When an O vacancy (charge +1; the missing O was bonded to 1 In, 1 Ga and 2 Zn; nearest metals Ga at 1.6 Å, Zn at 2.1 Å, In at 2.3 Å, Zn at 2.7 Å and Ga at 3.4 Å) in a-InGaZnO4 obtained at a quenching rate of 270 K ps⁻¹ is calculated with DFT (r2SCAN) (remark: not checked against measurements; a learned potential made the glass; the structure isn't a minimum in HSE06; this form is never the stable one in HSE06), the square root of the second central moment of the full EPR spectrum due to In, Ga and H hyperfine interactions is 66.9 mT, the overall ESR hyperfine broadening from In, Ga and H nuclei (standard deviation σ, single dominant nucleus excluded) is 4.3 mT and the spin delocalization (participation ratio, fraction of the ~170-atom cell) is 0.043.

We ran HSE06 on r2SCAN geometries on an O vacancy (charge +1; the missing O was bonded to 1 Ga and 2 Zn; nearest metals Ga at 1.8 Å, Zn at 1.8 Å, Zn at 1.8 Å, Zn at 3.1 Å and Zn at 3.4 Å) in amorphous gallium zinc oxide with an atomic Ga:Zn ratio of 1:5 (remark: not checked against measurements; a learned potential made the glass; this form is never the stable one in HSE06) and found that its square root of the second central moment of the full EPR spectrum due to In, Ga and H hyperfine interactions is 42.0 mT, its overall ESR hyperfine broadening from In, Ga and H nuclei (standard deviation σ, single dominant nucleus excluded) is 4.6 mT and its spin delocalization (participation ratio, fraction of the ~150-atom cell) is 0.066.

When an O vacancy (charge +1; the missing O was bonded to 3 Ga; nearest metals Ga at 1.6 Å, Ga at 2.3 Å, Ga at 2.5 Å, Ga at 2.9 Å and Ga at 3.3 Å) in amorphous Ga-Zn oxide (Ga:Zn = 5:1) is calculated with DFT (r2SCAN) (remark: not checked against measurements; a learned potential made the glass; it may ionize in a larger cell; this form is never the stable one in HSE06), the square root of the second central moment of the full EPR spectrum due to In, Ga and H hyperfine interactions is 116.9 mT, the overall ESR hyperfine broadening from In, Ga and H nuclei (standard deviation σ, single dominant nucleus excluded) is 8.8 mT and the spin delocalization (participation ratio, fraction of the ~170-atom cell) is 0.027.

When an O vacancy holding one H (charge 0; as H on metal; the missing O was bonded to 1 Ga and 3 Zn; nearest metals Zn at 1.8 Å, Ga at 1.9 Å, Zn at 2.2 Å, Zn at 2.7 Å and Zn at 3.5 Å) in amorphous In-Ga-Zn-O (In:Ga:Zn = 1:3:6) is calculated with LAK on r2SCAN geometries (remark: not checked against measurements; a learned potential made the glass; it may ionize in a larger cell; this form is never the stable one in HSE06), the square root of the second central moment of the full EPR spectrum due to In, Ga and H hyperfine interactions is 11.3 mT, the overall ESR hyperfine broadening from In, Ga and H nuclei (standard deviation σ, single dominant nucleus excluded) is 3.2 mT and the spin delocalization (participation ratio, fraction of the ~150-atom cell) is 0.070.

We ran HSE06 on r2SCAN geometries on an O vacancy holding one H (charge 0; as H on metal; the missing O was bonded to 1 In and 2 Ga; nearest metals Ga at 1.9 Å, In at 2.6 Å, Ga at 2.7 Å, In at 3.0 Å and In at 3.6 Å) in amorphous In-Ga-Zn-O (In:Ga:Zn = 1:2:1) (remark: not checked against measurements; a learned potential made the glass; this form is never the stable one in HSE06) and found that its square root of the second central moment of the full EPR spectrum due to In, Ga and H hyperfine interactions is 786.7 mT, its overall ESR hyperfine broadening from In, Ga and H nuclei (standard deviation σ, single dominant nucleus excluded) is 11.4 mT and its spin delocalization (participation ratio, fraction of the ~170-atom cell) is 0.021.

We ran LAK on r2SCAN geometries on an O vacancy holding one H (charge 0; as H on metal; the missing O was bonded to 2 In and 1 Ga; nearest metals Ga at 1.6 Å, In at 2.2 Å, In at 2.7 Å, Ga at 3.1 Å and Ga at 3.4 Å) in amorphous indium gallium oxide with an atomic In:Ga ratio of 1:2 (remark: not checked against measurements; a learned potential made the glass; this form is never the stable one in HSE06) and found that its square root of the second central moment of the full EPR spectrum due to In, Ga and H hyperfine interactions is 953.0 mT, its overall ESR hyperfine broadening from In, Ga and H nuclei (standard deviation σ, single dominant nucleus excluded) is 29.6 mT and its spin delocalization (participation ratio, fraction of the ~180-atom cell) is 0.026.

We ran DFT (r2SCAN) on an O vacancy holding one H (charge 0; as H on metal; the missing O was bonded to 3 In; nearest metals In at 2.0 Å, In at 2.2 Å, In at 2.4 Å, Zn at 3.4 Å and Zn at 3.5 Å) in amorphous In-Ga-Zn-O (In:Ga:Zn = 3:1:2) (remark: not checked against measurements; a learned potential made the glass; it may ionize in a larger cell; this form is never the stable one in HSE06) and found that its square root of the second central moment of the full EPR spectrum due to In, Ga and H hyperfine interactions is 707.9 mT, its overall ESR hyperfine broadening from In, Ga and H nuclei (standard deviation σ, single dominant nucleus excluded) is 83.2 mT and its spin delocalization (participation ratio, fraction of the ~170-atom cell) is 0.030.

When an O vacancy (charge +1; the missing O was bonded to 2 In and 2 Zn; nearest metals In at 1.9 Å, Zn at 2.1 Å, In at 2.4 Å, Zn at 2.5 Å and Zn at 3.5 Å) in amorphous In-Ga-Zn oxide (In:Ga:Zn = 2:1:3) is calculated with DFT (r2SCAN) (remark: not checked against measurements; a learned potential made the glass; this form is never the stable one in HSE06), the square root of the second central moment of the full EPR spectrum due to In, Ga and H hyperfine interactions is 311.9 mT, the overall ESR hyperfine broadening from In, Ga and H nuclei (standard deviation σ, single dominant nucleus excluded) is 9.5 mT and the spin delocalization (participation ratio, fraction of the ~160-atom cell) is 0.052.

We ran DFT (r2SCAN) on an O vacancy (charge +1; the missing O was bonded to 3 In; nearest metals In at 1.9 Å, In at 2.0 Å, In at 2.9 Å, In at 3.6 Å and In at 3.7 Å) in amorphous In2O3 (a-In2O3) (remark: not checked against measurements; a learned potential made the glass; it may ionize in a larger cell; this form is never the stable one in HSE06) and found that its square root of the second central moment of the full EPR spectrum due to In, Ga and H hyperfine interactions is 271.3 mT, its overall ESR hyperfine broadening from In, Ga and H nuclei (standard deviation σ, single dominant nucleus excluded) is 142.9 mT and its spin delocalization (participation ratio, fraction of the ~180-atom cell) is 0.068.

We ran LAK on r2SCAN geometries on an O vacancy (charge +1; the missing O was bonded to 1 In, 1 Ga and 1 Zn; nearest metals Ga at 1.7 Å, Zn at 2.0 Å, In at 2.1 Å, In at 3.3 Å and Zn at 3.4 Å) in amorphous In-Ga-Zn-O (In:Ga:Zn = 2:1:2) (remark: not checked against measurements; a learned potential made the glass; the structure isn't a minimum in HSE06; this form is never the stable one in HSE06) and found that its square root of the second central moment of the full EPR spectrum due to In, Ga and H hyperfine interactions is 48.9 mT, its overall ESR hyperfine broadening from In, Ga and H nuclei (standard deviation σ, single dominant nucleus excluded) is 14.3 mT and its spin delocalization (participation ratio, fraction of the ~160-atom cell) is 0.065.

When an O vacancy (charge +1; the missing O was bonded to 3 In and 1 Zn; nearest metals Zn at 2.0 Å, In at 2.1 Å, In at 2.6 Å, In at 3.1 Å and Zn at 3.6 Å) in amorphous In-Ga-Zn-O (In:Ga:Zn = 4:2:3) is calculated with HSE06 on r2SCAN geometries (remark: not checked against measurements; a learned potential made the glass; it may ionize in a larger cell; this form is never the stable one in HSE06), the square root of the second central moment of the full EPR spectrum due to In, Ga and H hyperfine interactions is 304.3 mT, the overall ESR hyperfine broadening from In, Ga and H nuclei (standard deviation σ, single dominant nucleus excluded) is 48.1 mT and the spin delocalization (participation ratio, fraction of the ~170-atom cell) is 0.060.

When an O vacancy (charge +1; the missing O was bonded to 1 Ga and 3 Zn; nearest metals Zn at 2.0 Å, Zn at 2.1 Å, Zn at 2.3 Å, Zn at 3.0 Å and Ga at 3.0 Å) in amorphous Ga-Zn oxide (Ga:Zn = 1:2) is calculated with HSE06 on r2SCAN geometries (remark: not checked against measurements; a learned potential made the glass; this form is never the stable one in HSE06), the square root of the second central moment of the full EPR spectrum due to In, Ga and H hyperfine interactions is 1.4 mT, the overall ESR hyperfine broadening from In, Ga and H nuclei (standard deviation σ, single dominant nucleus excluded) is 0.8 mT and the spin delocalization (participation ratio, fraction of the ~160-atom cell) is 0.060.

When an O vacancy (charge +1; the missing O was bonded to 3 In; nearest metals In at 1.9 Å, In at 2.1 Å, In at 2.2 Å, Zn at 3.5 Å and Zn at 3.6 Å) in amorphous indium zinc oxide with an atomic In:Zn ratio of 2:1 is calculated with DFT (r2SCAN) (remark: not checked against measurements; a learned potential made the glass; the structure isn't a minimum in HSE06; it may ionize in a larger cell; this form is never the stable one in HSE06), the square root of the second central moment of the full EPR spectrum due to In, Ga and H hyperfine interactions is 214.2 mT, the overall ESR hyperfine broadening from In, Ga and H nuclei (standard deviation σ, single dominant nucleus excluded) is 66.2 mT and the spin delocalization (participation ratio, fraction of the ~170-atom cell) is 0.084.

When an O vacancy holding one H (charge 0; as H on metal; the missing O was bonded to 2 In and 2 Zn; nearest metals Zn at 1.9 Å, Zn at 2.1 Å, In at 2.1 Å, In at 2.3 Å and In at 3.7 Å) in amorphous In-Ga-Zn-O (In:Ga:Zn = 5:1:6) is calculated with DFT (r2SCAN) (remark: not checked against measurements; a learned potential made the glass; this form is never the stable one in HSE06), the square root of the second central moment of the full EPR spectrum due to In, Ga and H hyperfine interactions is 212.5 mT, the overall ESR hyperfine broadening from In, Ga and H nuclei (standard deviation σ, single dominant nucleus excluded) is 114.4 mT and the spin delocalization (participation ratio, fraction of the ~160-atom cell) is 0.073.

When an O vacancy (charge +1; the missing O was bonded to 1 In, 1 Ga and 2 Zn; nearest metals Zn at 2.2 Å, Ga at 2.3 Å, In at 2.5 Å, Zn at 2.7 Å and Zn at 2.9 Å) in amorphous In-Ga-Zn oxide (In:Ga:Zn = 1:1:2) is calculated with DFT (r2SCAN) (remark: not checked against measurements; a learned potential made the glass; this form is never the stable one in HSE06), the square root of the second central moment of the full EPR spectrum due to In, Ga and H hyperfine interactions is 64.3 mT, the overall ESR hyperfine broadening from In, Ga and H nuclei (standard deviation σ, single dominant nucleus excluded) is 9.7 mT and the spin delocalization (participation ratio, fraction of the ~160-atom cell) is 0.046.

When an O vacancy (charge +1; the missing O was bonded to 3 In and 1 Ga; nearest metals In at 1.9 Å, In at 2.1 Å, Ga at 2.4 Å, In at 2.6 Å and In at 3.8 Å) in amorphous In-Ga oxide (In:Ga = 1:1) is calculated with HSE06 on r2SCAN geometries (remark: not checked against measurements; a learned potential made the glass; this form is never the stable one in HSE06), the square root of the second central moment of the full EPR spectrum due to In, Ga and H hyperfine interactions is 340.0 mT, the overall ESR hyperfine broadening from In, Ga and H nuclei (standard deviation σ, single dominant nucleus excluded) is 40.0 mT and the spin delocalization (participation ratio, fraction of the ~180-atom cell) is 0.038.

When an O vacancy (charge +1; the missing O was bonded to 3 Ga; nearest metals Ga at 1.6 Å, Ga at 1.9 Å, Ga at 2.7 Å, Zn at 3.2 Å and Zn at 3.2 Å) in amorphous gallium zinc oxide with an atomic Ga:Zn ratio of 1:1 is calculated with HSE06 on r2SCAN geometries (remark: not checked against measurements; a learned potential made the glass; this form is never the stable one in HSE06), the square root of the second central moment of the full EPR spectrum due to In, Ga and H hyperfine interactions is 49.6 mT, the overall ESR hyperfine broadening from In, Ga and H nuclei (standard deviation σ, single dominant nucleus excluded) is 29.3 mT and the spin delocalization (participation ratio, fraction of the ~160-atom cell) is 0.043.

When an O vacancy (charge +1; the missing O was bonded to 1 In and 2 Zn; nearest metals Zn at 1.8 Å, In at 2.0 Å, Zn at 2.3 Å, In at 3.1 Å and In at 3.6 Å) in amorphous indium zinc oxide with an atomic In:Zn ratio of 5:1 is calculated with HSE06 on r2SCAN geometries (remark: not checked against measurements; a learned potential made the glass; it may ionize in a larger cell; this form is never the stable one in HSE06), the square root of the second central moment of the full EPR spectrum due to In, Ga and H hyperfine interactions is 240.3 mT, the overall ESR hyperfine broadening from In, Ga and H nuclei (standard deviation σ, single dominant nucleus excluded) is 13.5 mT and the spin delocalization (participation ratio, fraction of the ~170-atom cell) is 0.049.

We ran HSE06 on r2SCAN geometries on interstitial H (charge 0; as H on metal; nearest metals Zn at 1.8 Å, Ga at 2.4 Å, Ga at 2.6 Å, Ga at 3.1 Å and Ga at 3.3 Å) in amorphous In-Ga-Zn-O (In:Ga:Zn = 1:3:2) (remark: not checked against measurements; a learned potential made the glass; this form is never the stable one in HSE06) and found that its square root of the second central moment of the full EPR spectrum due to In, Ga and H hyperfine interactions is 20.6 mT, its overall ESR hyperfine broadening from In, Ga and H nuclei (standard deviation σ, single dominant nucleus excluded) is 2.2 mT and its spin delocalization (participation ratio, fraction of the ~170-atom cell) is 0.024.

We ran HSE06 on r2SCAN geometries on an O vacancy (charge +1; the missing O was bonded to 3 In and 1 Ga; nearest metals Ga at 1.9 Å, In at 2.1 Å, In at 2.4 Å, In at 2.5 Å and In at 3.7 Å) in amorphous indium gallium oxide with an atomic In:Ga ratio of 3:1 (remark: not checked against measurements; a learned potential made the glass; this form is never the stable one in HSE06) and found that its square root of the second central moment of the full EPR spectrum due to In, Ga and H hyperfine interactions is 64.6 mT, its overall ESR hyperfine broadening from In, Ga and H nuclei (standard deviation σ, single dominant nucleus excluded) is 42.6 mT and its spin delocalization (participation ratio, fraction of the ~180-atom cell) is 0.053.

When an O vacancy (charge +1; the missing O was bonded to 1 In and 2 Ga; nearest metals Ga at 1.8 Å, In at 2.0 Å, Ga at 2.5 Å, Ga at 3.4 Å and Ga at 3.5 Å) in amorphous indium gallium oxide with an atomic In:Ga ratio of 1:5 is calculated with LAK on r2SCAN geometries (remark: not checked against measurements; a learned potential made the glass), the square root of the second central moment of the full EPR spectrum due to In, Ga and H hyperfine interactions is 387.5 mT, the overall ESR hyperfine broadening from In, Ga and H nuclei (standard deviation σ, single dominant nucleus excluded) is 22.8 mT and the spin delocalization (participation ratio, fraction of the ~180-atom cell) is 0.040.

When an O vacancy holding one H (charge 0; as H on metal; the missing O was bonded to 1 In and 2 Ga; nearest metals In at 1.9 Å, Zn at 2.0 Å, In at 2.4 Å, In at 2.5 Å and Ga at 3.4 Å) in amorphous In-Ga-Zn-O (In:Ga:Zn = 4:1:1) is calculated with DFT (r2SCAN) (remark: not checked against measurements; a learned potential made the glass; the structure isn't a minimum in HSE06; this form is never the stable one in HSE06), the square root of the second central moment of the full EPR spectrum due to In, Ga and H hyperfine interactions is 355.0 mT, the overall ESR hyperfine broadening from In, Ga and H nuclei (standard deviation σ, single dominant nucleus excluded) is 6.1 mT and the spin delocalization (participation ratio, fraction of the ~170-atom cell) is 0.044.

When an O vacancy holding one H (charge 0; as H on metal; the missing O was bonded to 3 In and 1 Zn; nearest metals Ga at 1.7 Å, In at 1.8 Å, In at 2.3 Å, Zn at 2.9 Å and In at 3.6 Å) in amorphous In-Ga-Zn-O (In:Ga:Zn = 2:1:1) is calculated with HSE06 on r2SCAN geometries (remark: not checked against measurements; a learned potential made the glass; this form is never the stable one in HSE06), the square root of the second central moment of the full EPR spectrum due to In, Ga and H hyperfine interactions is 114.0 mT, the overall ESR hyperfine broadening from In, Ga and H nuclei (standard deviation σ, single dominant nucleus excluded) is 63.0 mT and the spin delocalization (participation ratio, fraction of the ~170-atom cell) is 0.036.

We ran LAK on r2SCAN geometries on an O vacancy (charge +1; the missing O was bonded to 4 Zn; nearest metals Zn at 1.8 Å, Zn at 1.9 Å, Zn at 2.0 Å, Zn at 2.5 Å and Zn at 3.2 Å) in amorphous indium zinc oxide with an atomic In:Zn ratio of 1:5 (remark: not checked against measurements; a learned potential made the glass; this form is never the stable one in HSE06) and found that its square root of the second central moment of the full EPR spectrum due to In, Ga and H hyperfine interactions is 2.5 mT, its overall ESR hyperfine broadening from In, Ga and H nuclei (standard deviation σ, single dominant nucleus excluded) is 1.9 mT and its spin delocalization (participation ratio, fraction of the ~150-atom cell) is 0.083.